With r²SCAN, we obtain for the (150) surface of LiLa4AlTiO10 (space group Cmc21) a surface energy of 1.11 J/m².
Calculations on the (0001) surface of MgVMo3N6 (space group P6322) with GGA-PBEsol yield a surface energy of 2.11 J/m².
With GGA-PBEsol, we obtain for a (211)-oriented surface of cubic V<sub>3</sub>Zr<sub>3</sub>C (space group #227) a surface energy of 2.27 J/m².
Calculations on a (110)-oriented surface of tetragonal IrGa<sub>2</sub>O<sub>6</sub> (space group #136) with r²SCAN yield a surface energy of 0.78 J/m².
Calculations on a (111)-oriented surface of cubic Ta<sub>2</sub>SrH<sub>6</sub> (space group #227) with r²SCAN (remark: perhaps lowered by a distortion) yield a surface energy of 1.21 J/m².
Calculations on a (100)-oriented surface of antiperovskite AuRb<sub>3</sub>O with r²SCAN yield a surface energy of 0.20 J/m².
Calculations on a (11-20)-oriented surface of corundum-type In<sub>2</sub>O<sub>3</sub> (space group #167) with r²SCAN yield a surface energy of 1.52 J/m².
With r²SCAN, we obtain for the (10-12) surface of Sc2Hf2Fe5Co3 (space group P-6m2) a surface energy of 2.37 J/m².
With r²SCAN, we obtain for a (102)-oriented surface of orthorhombic Pd<sub>5</sub>CoGe<sub>3</sub> (space group #38) a surface energy of 1.24 J/m².
Calculations on a (100)-oriented surface of orthorhombic MoFeF<sub>6</sub> (space group #31) with r2SCAN+U yield a surface energy of 0.71 J/m².
Calculations on the (221) surface of MnThN3 (space group Pm-3m) with GGA-PBEsol (remark: perhaps lowered by a distortion) yield a surface energy of 1.01 J/m².
With r²SCAN, we obtain for the (0001) face of Fe6UO12 (space group R-3) a surface energy of 0.61 J/m².
Calculations on a (001)-oriented surface of orthorhombic Fe<sub>2</sub>NiO<sub>4</sub> (space group #74) with r²SCAN (remark: may be polar) yield a surface energy of 1.27 J/m².
Calculations on a (310)-oriented surface of spinel V<sub>3</sub>O<sub>4</sub> with r²SCAN yield a surface energy of 1.64 J/m².
With r²SCAN, we obtain for a (11-21)-oriented surface of trigonal PtRhCoFe<sub>6</sub> (space group #164) a surface energy of 2.40 J/m².
With r²SCAN, we obtain for a (31-1)-oriented surface of monoclinic MoMg<sub>3</sub>N<sub>4</sub> (space group #5) (remark: may be polar) a surface energy of 1.18 J/m².
Calculations on the (331) surface of NaBa2BrO6 (space group Fm-3m) with r²SCAN yield a surface energy of 0.83 J/m².
With r²SCAN, we obtain for a (100)-oriented surface of triclinic ordered Na<sub>0.5</sub>Li<sub>0.5</sub>LuN<sub>4</sub>O<sub>12</sub> (space group #1) (remark: may be polar) a surface energy of 0.14 J/m².
Calculations on a (11-21)-oriented surface of hexagonal CoMnAs (space group #189) with r²SCAN yield a surface energy of 0.98 J/m².
With r2SCAN+rVV10, we obtain for a (21-30)-oriented surface of hexagonal Co<sub>3</sub>MnTa<sub>2</sub> (space group #194) a surface energy of 3.25 J/m².
Calculations on a (10-1)-oriented surface of monoclinic LiSiBO<sub>4</sub> (space group #7) with r²SCAN yield a surface energy of 1.15 J/m².
With r²SCAN, we obtain for the (111) surface of Ca2C2Te (space group C2/m) a surface energy of 0.35 J/m².
With r2SCAN+rVV10, we obtain for the (113) surface of ScZr2NbFe8 (space group P-4m2) a surface energy of 2.81 J/m².
Calculations on the (11-26) surface of PbNiO3 (space group R3c) with r²SCAN yield a surface energy of 1.18 J/m².